According to SOGGA, PrAuO3 in R-3c, No. 167 (at the lattice parameters of PrCuO3) has a near-Fermi-level density of states (DOS, window half-width ≈ 0.2 eV) of 1.280 states/eV per atom, a spin polarization near the Fermi level of 87.84 % and a maximum local spin moment of 1.785 Bohr magnetons. At the r2SCAN meta-GGA level, Y2MnNi4P3 in P-4m2, No. 115 shows a near-Fermi-level density of states (DOS, window half-width ≈ 0.2 eV) of 0.506 states/eV per atom, a spin polarization near the Fermi level of 8.31 % and a maximum local spin moment of 3.654 Bohr magnetons. At the r2SCAN-L level, FeAlSi2 in Cmcm shows a near-Fermi-level density of states (DOS, window half-width ≈ 0.2 eV) of 0.364 states/eV per atom. According to r2SCAN meta-GGA, VW2Si6 in Immm, No. 71 ([100] axis strained uniaxially by -0.8%) has a near-Fermi-level density of states (DOS, window half-width ≈ 0.2 eV) of 0.288 states/eV per atom, a strain energy of 0.734 meV atom⁻¹ and a uniaxial stress (+ tensile, − compressive) of -2.238 GPa. According to r2SCAN+SOC, Zr2WC2 in P4/mbm has a near-Fermi-level density of states (DOS, window half-width ≈ 0.2 eV) of 0.242 states/eV per atom. According to DFT (PBEsol), Mn4Fe3Pd in Fmmm, No. 69 has a near-Fermi-level density of states (DOS, window half-width ≈ 0.2 eV) of 1.472 states/eV per atom, a spin polarization near the Fermi level of 40.16 % and a maximum local spin moment of 2.438 Bohr magnetons. According to r2SCAN meta-GGA, NaRhCl6 in R-3, No. 148 (remark: doubtful: the cells may be in different spin or electronic states, so their differences needn't come from the stated change) has a near-Fermi-level density of states (DOS, window half-width ≈ 0.2 eV) of 0.959 states/eV per atom. At the DFT (PBEsol) level, TiRuCu in I4mm, No. 107 shows a near-Fermi-level density of states (DOS, window half-width ≈ 0.2 eV) of 0.911 states/eV per atom, a ⟨vF⟩ of 2.324 10⁵ m/s, a Voigt–Reuss–Hill shear modulus of 68.95 GPa, a Hill-averaged Young's modulus of 185.0 GPa, an elastic stiffness constant C11 of 276.3 GPa and an elastic stiffness constant C12 of 172.4 GPa. At the DFT-LDA level, Ge2Te3 in P-31m, No. 162 (+1.5% axial strain along [0001] at fixed cross-section) shows a near-Fermi-level density of states (DOS, window half-width ≈ 0.2 eV) of 0.421 states/eV per atom. At the DFT (PBEsol) level, Ti6RuTeSe in P-6, No. 174 (at the lattice parameters of Zr6RuTeSe) shows a near-Fermi-level density of states (DOS, window half-width ≈ 0.2 eV) of 1.234 states/eV per atom. According to r2SCAN+rVV10, Ru2PtNiAl4 in P4mm, No. 99 (at the lattice parameters of Ru2CoNiAl4) has a near-Fermi-level density of states (DOS, window half-width ≈ 0.2 eV) of 0.345 states/eV per atom. At the r2SCAN+SOC level, Ti2MoAl in P4/mmm, No. 123 shows a near-Fermi-level density of states (DOS, window half-width ≈ 0.2 eV) of 0.616 states/eV per atom and a ⟨vF⟩ of 3.803 10⁵ m/s. At the PBEsol+SOC level, Mo3Au in Pm-3n, No. 223 shows a near-Fermi-level density of states (DOS, window half-width ≈ 0.2 eV) of 0.779 states/eV per atom. At the r2SCAN meta-GGA level, VNb2TiN4 in P3m1, No. 156 (remark: doubtful: the average over energy may be far from the value at the Fermi level itself, and can even change the other way) shows a near-Fermi-level density of states (DOS, window half-width ≈ 0.2 eV) of 0.483 states/eV per atom. At the N12 level, AuCuIn2Bi4 in P3m1, No. 156 ((0001) biaxial strain, ε = -1%) shows a near-Fermi-level density of states (DOS, window half-width ≈ 0.2 eV) of 0.482 states/eV per atom. According to DFT (PBEsol), La2CuAu3Sn4 in P-4m2, No. 115 has a near-Fermi-level density of states (DOS, window half-width ≈ 0.2 eV) of 0.391 states/eV per atom. According to optB88-vdW, Ti5Ru3 in P4/mmm (+2.4% biaxial strain in the (100) plane) has a near-Fermi-level density of states (DOS, window half-width ≈ 0.2 eV) of 0.753 states/eV per atom. At the DFT (PBEsol) level, Pd3In in Pm-3m (+1.6% uniaxial strain along [111], other dimensions held) shows a near-Fermi-level density of states (DOS, window half-width ≈ 0.2 eV) of 0.836 states/eV per atom, a ⟨vF⟩ of 3.472 10⁵ m/s, a strain energy of 2.940 meV atom⁻¹ and a uniaxial stress (+ tensile, − compressive) of 4.081 GPa. According to DFT (PBEsol), CaLaAu2Pb2 in P-3m1, No. 164 has a near-Fermi-level density of states (DOS, window half-width ≈ 0.2 eV) of 0.401 states/eV per atom, a Voigt–Reuss–Hill shear modulus of 32.40 GPa, a Hill-averaged Young's modulus of 82.96 GPa, an elastic stiffness constant C11 of 138.4 GPa, an elastic stiffness constant C12 of 64.46 GPa and an elastic stiffness constant C13 of 36.63 GPa. According to r2SCAN meta-GGA, Hf2PdSb3 in P-4m2, No. 115 has a near-Fermi-level density of states (DOS, window half-width ≈ 0.2 eV) of 0.461 states/eV per atom, a Voigt–Reuss–Hill shear modulus of 40.12 GPa, a Hill-averaged Young's modulus of 107.4 GPa, an elastic stiffness constant C11 of 151.9 GPa, an elastic stiffness constant C12 of 105.2 GPa and an elastic stiffness constant C13 of 76.59 GPa. At the DFT (PBEsol) level, HfTi3Ge4 in Pmmm shows a near-Fermi-level density of states (DOS, window half-width ≈ 0.2 eV) of 0.550 states/eV per atom. According to DFT (PBEsol), Fe3Rh5 in P4/mmm, No. 123 has a near-Fermi-level density of states (DOS, window half-width ≈ 0.2 eV) of 1.295 states/eV per atom, a spin polarization near the Fermi level of 15.75 %, a maximum local spin moment of 2.276 Bohr magnetons, a magnetocrystalline anisotropy energy (positive for an easy axis) of -0.101 meV atom⁻¹, a magnetocrystalline anisotropy constant K (K > 0 for an easy axis) of -1.282 MJ/m³ and a M_orb for the most magnetic atomic species of 0.057 Bohr magnetons. At the DFT-LDA level, HfTi2Te6 in P-31m, No. 162 ((0001) biaxial strain, ε = +2.4%) (remark: doubtful: the average over energy may be far from the value at the Fermi level itself, and can even change the other way) shows a near-Fermi-level density of states (DOS, window half-width ≈ 0.2 eV) of 0.529 states/eV per atom. According to SOGGA, PbHgSeTe in P2/m, No. 10 has a near-Fermi-level density of states (DOS, window half-width ≈ 0.2 eV) of 0.273 states/eV per atom.